DFT results

Crystal	Symmetry	Method	Remark	Enthalpy of formation [eV atom⁻¹]
tetragonal MgNb₂Ir₂	P4/mbm	PET-OMat-S (machine-learned potential)	-	-0.39
K4ZnSb2	R-3m	HSE06	-	-0.50
monoclinic Mg₂Pd₂Ga₃	C2/m	r2SCAN+SOC	-	-0.54
monoclinic La₃Ni₄Si₂	C2/m	r2SCAN	-	-0.58
Sr4Pd8Bi3Sb	Fmm2	r2SCAN	-	-0.69
monoclinic TaNbSnO₆	Cm	r2SCAN+rVV10	doubtful: it includes the strain energy of another functional's geometry	-2.58
monoclinic MgTl₂Cl₄	C2/m	r2SCAN	-	-1.60
AgCu4Zn5	P4/mmm	r2SCAN+SOC	doubtful: it includes the strain energy of another functional's geometry	-0.09
triclinic Zn₃Cd₃S₄Se₂	P1	PBEsol	-	-0.66
rhombohedral BaSr₃IrS₆	R3̄c	PBEsol	-	-1.58
orthorhombic Sr₃CaRh₂Ag₂N₂	Fmmm	r2SCAN+SOC	-	-0.55
orthorhombic Ni₂Co₃Cu₃Al₈	Amm2	r2SCAN	-	-0.46